First-principles data

Crystal & Space group & Case & Method & Remark & Result & experiment \\
\hline
AlInSe₂ & P-1 & - & r2SCAN & - & mean electronic relative permittivity 7.670; long-wavelength refractive index (mean over directions) 2.769 & - \\
Sr₂OPo & P4/nmm & +3% shear deformation between [001] and [110] & r2SCAN+D3(BJ) & - & mean electronic relative permittivity 5.283; long-wavelength refractive index (mean over directions) 2.299 & - \\
LiAgIn2S4 & I-4 & - & PBEsol & doubtful & mean electronic relative permittivity 6.358; long-wavelength refractive index (mean over directions) 2.521 & - \\
K₂IBr₃ & C2/m & - & PBEsol & - & mean electronic relative permittivity 2.944; long-wavelength refractive index (mean over directions) 1.716 & - \\
NbTaBi₂O₈ & P2 & - & PBEsol & - & mean electronic relative permittivity 6.658; long-wavelength refractive index (mean over directions) 2.580 & - \\
Sc₃YO₈ & Cm & biaxial ε∥ = +1.6%, (010) plane & r2SCAN+D3(BJ)-ATM & - & mean electronic relative permittivity 4.333; long-wavelength refractive index (mean over directions) 2.082 & - \\
BiIrTi & F-43m & - & PBEsol & doubtful & mean electronic relative permittivity 22.02; mean lattice thermal conductivity at 300 K 11.63 W/(m K); mean lattice thermal conductivity at 300 K with a single isotope of each element 11.74 W/(m K); long-wavelength refractive index (mean over directions) 4.692 & - \\
TlInTeS4 & I-4 & - & PBEsol & doubtful & mean electronic relative permittivity 9.640; long-wavelength refractive index (mean over directions) 3.105 & - \\
LuLiS₂ & R-3m & - & r2SCAN+D4 & - & mean electronic relative permittivity 5.463; long-wavelength refractive index (mean over directions) 2.337; birefringence (extraordinary less ordinary index) -0.221 & - \\
Pd₂K₄Te₃Se & Cm & - & PBEsol & doubtful & mean electronic relative permittivity 7.831; long-wavelength refractive index (mean over directions) 2.798 & - \\
Au₂Cs₆IBr₃ & C2 & - & HLE16 & - & mean electronic relative permittivity 2.380; long-wavelength refractive index (mean over directions) 1.543 & - \\
GaAlTe₃ & Cc & - & PBEsol & doubtful & mean electronic relative permittivity 10.35; long-wavelength refractive index (mean over directions) 3.217 & - \\
MgAu2Se4 & I41/a & - & r2SCAN+D3(BJ) & doubtful & mean electronic relative permittivity 14.93; long-wavelength refractive index (mean over directions) 3.863 & - \\
Ta₂PbO₆ & P4/mmm & uniaxial strain ∥ [001]: +1.5% & HLE16 & - & mean electronic relative permittivity 5.895; long-wavelength refractive index (mean over directions) 2.428; birefringence (extraordinary less ordinary index) -0.042 & - \\
Sr₂BaLi₃P₃ & R32 & - & PBEsol & doubtful & mean electronic relative permittivity 9.014; long-wavelength refractive index (mean over directions) 3.002 & - \\
TaKF₆ & Fm-3m & - & PBEsol & - & mean electronic relative permittivity 1.731; long-wavelength refractive index (mean over directions) 1.316; birefringence (extraordinary less ordinary index) 0.000 & - \\
HfLi₂K₂Se₄ & C2/m & - & PBEsol & doubtful & mean electronic relative permittivity 6.253; long-wavelength refractive index (mean over directions) 2.501 & - \\
Ag₂RbK₃Sb₂ & Pm & - & r2SCAN & - & mean electronic relative permittivity 6.368; long-wavelength refractive index (mean over directions) 2.523 & - \\
PbSnAu₂Ag₂O₄ & C2 & biaxial ε∥ = +0.5%, (001) plane & r2SCAN & doubtful & mean electronic relative permittivity 7.690; long-wavelength refractive index (mean over directions) 2.773 & - \\
Sr3CaSO3 & Amm2 & - & r2SCAN+D3(BJ)-ATM & - & mean electronic relative permittivity 3.891; long-wavelength refractive index (mean over directions) 1.973 & - \\
OsAgCsO₄ & I-4 & in the CsNaOsO₄ lattice & r2SCAN+D3(BJ) & doubtful & mean electronic relative permittivity 3.504; long-wavelength refractive index (mean over directions) 1.872 & - \\
scheelite-type YAsO₄ & - & - & AK13 & - & mean electronic relative permittivity 3.570; long-wavelength refractive index (mean over directions) 1.889; birefringence (extraordinary less ordinary index) -0.037 & - \\
moganite (SiO₂) & C2/c & - & AK13 & - & mean electronic relative permittivity 2.251; long-wavelength refractive index (mean over directions) 1.500 & SiO2 (quartz, P3121): refractive index 1.553 (at 589.3 nm, 293 K); SiO2 (α-quartz, P3121): electronic permittivity 2.4 \\
Mg4TaNbN6 & Cm & - & r2SCAN & - & mean electronic relative permittivity 5.063; long-wavelength refractive index (mean over directions) 2.250 & - \\